DFT results

Al in place of one Si atom in the top plane of the Si-terminated NbSi2(10-12) surface by r²SCAN+rVV10 on rescaled rev-vdW-DF2 geometries (remark: the same calculation in rev-vdW-DF2 missed its lab check on pure metals) → Al_Si defect formation energy with chemical potentials from solid Al and solid Si 0.68 eV, E_segr from a like site at 4.1 Å depth to this site (negative if exothermic) 0.34 eV
clean W(110), C atom (in C4H10Ga; bonded to 3 H and C; C-C 1.52 Å) of reacted GaEt3 (split into C4H10Ga (on W) and C2H5 (on W)), areal coverage of 0.88 per square nanometer by PBEsol ΔSCF on r²SCAN+rVV10 geometries (remark: its lab check passed, but had no case like this; other products may be lower) → carbon 1s electron binding energy below the Fermi level after calibration against a single experimental peak 284.61 eV
titanium monosilicide (TiSi) (Pnma, no. 62), Si randomly substituted for Ti, 24% of Ti sites, equivalent to 12.0 per 100 total lattice sites by DFT-PBEsol (remark: the lattice partly rebuilt itself on relaxing) → smallest nearest-neighbour separation between titanium atoms 2.89 angstrom, shortest Ti–Si distance 2.44 angstrom, smallest nearest-neighbour separation between silicon atoms 2.27 angstrom
t-phase Hf0.5Zr0.5O2 (space group P42/nmc), epitaxially strained to the (011) plane of the polar phase at -1% biaxial strain, in its own lowest-energy orientation, single Hf16Zr16O64 SQS by r²SCAN+rVV10 → average QTAIM atomic charge of Hf 2.74 e, average QTAIM atomic charge of Zr 2.70 e, average QTAIM atomic charge of O -1.36 e
pristine am-InGaZnO4 surface, C atom (bonded to 2 H, O and C; C-O 1.46 Å, C-C 1.51 Å) of intact adsorbed Si(OEt)4, areal coverage of 0.86 per square nanometer by PBEsol ΔSCF on r²SCAN+rVV10 geometries (remark: not checked against measurements; one small patch, and a learned potential made the glass; at best metastable, as a reacted form is lower) → core-level C 1s binding-energy shift (relative to C bonded to 2 H, O and C in gaseous Si(OEt)4) 0.24 eV
clean Ir(111), surface Ir atom (bonded to 9 Ir, and to C and Mo of the adsorbate; 0.2 Å above the adsorbate-free surface's top heavy atom; one of 2 alike) beside intact adsorbed Mo(CO)6, areal coverage of 0.98 per square nanometer by PBEsol ΔSCF on r²SCAN+rVV10 geometries (remark: its lab check passed, but had no case like this; at best metastable, as a reacted form is lower) → iridium 4f7/2 electron binding energy below the Fermi level after calibration against a single experimental peak 60.78 eV, Ir 4f7/2 chemical shift referenced to the substrate's own Ir 4f7/2 line -0.03 eV
2H-molybdenum disulphide, C–C complex (C_{S}–C_{S}), 2H polytype, at the measured lattice, charge -2, atom: S with 3 Mo at 2.39 to 2.42 Å, 3.2 Å from the defect by DFT-r2SCAN → net Bader charge on S in the ground state -0.68 e, change in S Bader charge relative to the perfect crystal -0.05 e
gas-phase dissociation IrCp(CO)(PH3)⁺ → IrCp(CO) + PH3⁺ by ωB97M-V//ωB97X-D3(BJ) (remark: not checked against measurements; a ground state's spin is unsure) → 0 K dissociation energy 5.63 eV
bare Co(0001), ordered monolayer of the phosphonic acid C11H25O3P (R-PO(OH)2 → RPO3H* + ½ H2, R = undecyl), 3.17 molecules per nm², 1 per cell by r²SCAN+rVV10 on rev-vdW-DF2 geometries (remark: not checked against measurements; uncertain by about 0.2 μB) → adsorbate-induced shift in the spin moment of the FM slab 0.4 μB per molecule
SiH3(NMe2) adsorbed on bare rutile TiO2(110), molecularly adsorbed at 0.87 per nm² by r²SCAN+rVV10 (remark: at best metastable, as a reacted form is lower in r2SCAN+rVV10) → slab deformation energy 0.39 eV, E_def(adsorbate) 0.27 eV, ΔE_int of the deformed adsorbate and slab -1.87 eV, E_c^nl contribution to E_ads -0.49 eV
F occupying the oxygen site in amorphous 2:3:1 In-Ga-Zn oxide, in place of O that had bonds to Ga (1.86 Å), Zn (2.05 Å) and In (2.10 and 2.30 Å), n-type limit (E_F at CBM), ½F2 and ½O2 reservoirs by DFT-HSE06 (remark: a learned potential made the glass; not checked against measurements; one site in one model) → defect formation energy, q = +1 -0.67 eV, defect formation energy, q = -1 1.58 eV
unpassivated germanium (100) in the p(2×2) tilted-dimer structure, surface Ge atom (bonded to 3 Ge, and to Ge of the adsorbate; 0.4 Å below the adsorbate-free surface's top heavy atom) beside reacted GeH4 (split into GeH3 (on Ge) and H (on Ge)), areal coverage of 0.78 per square nanometer by r²SCAN+rVV10 (remark: other products may be lower) → shortest Ge–Ge bond length 2.45 angstrom, longest Ge–Ge bond length 2.50 angstrom, distance from Ge to the bonded Ge atom of the adsorbate 2.42 angstrom
bare 4H-SiC(11-20) with adsorbed HCl, molecularly adsorbed at 0.93 per nm² by r²SCAN+rVV10 (remark: at best metastable, as a reacted form is lower in r2SCAN+rVV10) → shortest bond from adsorbate Cl to surface Si 2.49 angstrom, largest change in chlorine-hydrogen bond length on adsorption 0.016 angstrom
bond cleavage in adsorbed SiI2OC(CH3)(CHC(CH3)(O)) yielding the adsorbates SiIOC(CH3)(CHC(CH3)(O)) and I on the Si-terminated (011) facet of the MnP-type phase of RhSi (cell edges b < a < c) by rev-vdW-DF2 (remark: this method missed its lab check; the barrier may be too low, as DFT didn't follow the whole path) → activation energy from the adsorbed reactant 0.37 eV
breakdown of O2 already adsorbed on mixed aluminum/nickel-terminated NiAl(110) into 2 adsorbed oxygen atoms by RPBE//rev-vdW-DF2 (remark: it probably has a faster way to split; no saddle, as the path falls straight to the products; a reactant or product has no intact minimum) → highest energy on the proposed pathway, relative to the vapor-phase reactant -0.96 eV
amorphous SiO2 with 4.1 OH per nm², reaction [C4H9O3P]H* + HfCl4 → [C4H9O3P]HfCl3* + HCl at a full inhibitor layer of butylphosphonic acid (bound by BuPO3H2 + OH* → PC4H10O3* + H2O; 3.4 per nm²), less one molecule per cell,, 1.45 nm² cell by HSE06-D3(BJ)//r²SCAN+rVV10 (remark: not checked against measurements; from a constrained structure, not a true saddle; one patch of a glass that a learned potential made; the constraint may raise the top; the products lie above the transition state; the slab has a lower form) → transition-state level, with the zero of energy at the separated reactants -1.85 eV